Calculated properties

We ran DFT (LDA) on the (11-20) surface of Hf2ZrNbN3 (R3m) (6.3 Å film) (remark: doubtful: it includes the strain energy of another functional's geometry) and found that its surface energy is 2.70 J/m².